Within PBEsol ΔSCF on r2SCAN geometries, a hydrogen–vacancy defect pair (H_i–V_Mo) in molybdenite (MoS2) in P63/mmc, no. 194 (2H polytype, at the measured lattice, charge -3, atom: S with 1 H at 1.36 Å and 2 Mo at 2.43 Å, 1.4 Å from the defect) (remark: such values missed their lab check, which had only other elements; an unsure alignment) is found to have a core-level S 2p binding-energy shift (relative to the perfect crystal) of -0.50 eV.
Within PBEsol ΔSCF on r2SCAN geometries, N on As's site next to S on As's site in zinc-blende GaAs in F-43m (charge +1, atom: S with 4 Ga at 2.46 to 2.62 Å, part of the defect) (remark: such values missed their lab check, which had only other elements; one k-point can split like atoms by about 0.3 eV) is found to have a core-level S 2p binding-energy shift (relative to S on As's site at charge +1) of -0.11 eV.
An S atom (bonded to 3 Mo at 2.39 Å; 3.1 Å from the defect's centre; 1.5 Å into the monolayer MoS2 from the interface) at an O dangling bond (backed by two Al) (charge -1; 1.1 Å into the amorphous Al2O3 from the interface) in a stack of amorphous Al2O3 on monolayer MoS2 was studied in PBEsol ΔSCF on HSE06+D3(BJ) geometries (remark: atoms' shifts narrowly missed their lab check; one small model of the interface; includes a wider rearrangement of the stack), where its core-level S 2p binding-energy shift (relative to the same atom without the defect) equals -0.29 eV, its initial-state part of the S 2p shift (relative to the same atom without the defect) equals -0.27 eV and its final-state (screening) part of the S 2p shift (relative to the same atom without the defect) equals -0.02 eV.
A vacancy of Zn next to interstitial H in zinc-blende ZnS in F-43m (charge -1, atom: S with 1 H at 1.36 Å and 3 Zn at 2.38 to 2.39 Å, 1.4 Å from the defect) was studied in PBEsol ΔSCF on r2SCAN geometries (remark: such values missed their lab check, which had only other elements), where its core-level S 2p binding-energy shift (relative to the perfect crystal) equals 0.64 eV.